First-principles data

Within PBEsol, the (101) surface of AgAl3 (P4/nmm) (11.3 Å film) is found to have a vacuum work function of 4.3 eV.